Calculated properties

We ran PBEsol on CaSeSnTe (Pmm2, orthorhombic) and found that its lowest optical phonon at the zone centre (negative if imaginary) is 36.91 cm⁻¹.
When TeSe2 (C2) (-0.8% uniaxial strain along [010]) is calculated with HSE06+D3, the lowest optical phonon at the zone centre (negative if imaginary) is 96.07 cm⁻¹.
We ran r2SCAN on half-Heusler MgPtSb (F$\bar{4}$3m, cubic) (under biaxial strain of -1% in the (110) plane) and found that its lowest optical phonon at the zone centre (negative if imaginary) is 134.7 cm⁻¹.
When C$_2$SiTa$_2$Zr (I4mm, tetragonal) is calculated with r2SCAN, the lowest optical phonon at the zone centre (negative if imaginary) is 74.97 cm⁻¹.
We ran HSE06 on AlLiRb2F6 (P-3m1, no. 164) (-3% biaxial strain in the (11-20) plane, other dimensions held) and found that its lowest optical phonon at the zone centre (negative if imaginary) is 54.83 cm⁻¹.
We ran LDA on As$_3$In$_4$Sb (R3m, rhombohedral) (under biaxial strain of -1.5% in the (0001) plane) and found that its lowest optical phonon at the zone centre (negative if imaginary) is 29.80 cm⁻¹.
We ran PET-OMat-S (machine-learned potential) on SeZr (P4/nmm, tetragonal) and found that its lowest optical phonon at the zone centre (negative if imaginary) is 77.30 cm⁻¹.
We ran PBEsol+SOC on InLaYZn (F$\bar{4}$3m, cubic) and found that its lowest optical phonon at the zone centre (negative if imaginary) is 93.46 cm⁻¹.
We ran r2SCAN on F$_4$Tl$_2$V (I4/mmm, tetragonal) (under biaxial strain of +2.4% in the (001) plane) and found that its lowest optical phonon at the zone centre (negative if imaginary) is 29.39 cm⁻¹.
We ran r2SCAN on BIn$_3$N$_4$ (P$\bar{4}$3m, cubic) and found that its lowest optical phonon at the zone centre (negative if imaginary) is 124.3 cm⁻¹.
We ran SOGGA11 on AlGaNP (P3m1, trigonal) and found that its lowest optical phonon at the zone centre (negative if imaginary) is 46.30 cm⁻¹.
When CN$_3$NbW$_3$ (Pmm2, orthorhombic) is calculated with PET-OMat-S (machine-learned potential), the lowest optical phonon at the zone centre (negative if imaginary) is 100.0 cm⁻¹.
We ran r2SCAN+D3(BJ) on HLuSeTe (Pm, monoclinic) (at the lattice parameters of YHTeSe) and found that its lowest optical phonon at the zone centre (negative if imaginary) is 30.53 cm⁻¹.
When GeLi$_2$Se$_3$ (Imm2, orthorhombic) is calculated with HSE06, the lowest optical phonon at the zone centre (negative if imaginary) is 53.33 cm⁻¹.
When φ-AgIn$_2$ (under biaxial strain of -3% in the (110) plane) is calculated with HISS, the lowest optical phonon at the zone centre (negative if imaginary) is 50.15 cm⁻¹.
When Al$_3$Bi$_2$GaSb$_2$ (Fmm2, orthorhombic) (uniaxial [010] strain of -1%) is calculated with HSE06, the lowest optical phonon at the zone centre (negative if imaginary) is 54.18 cm⁻¹.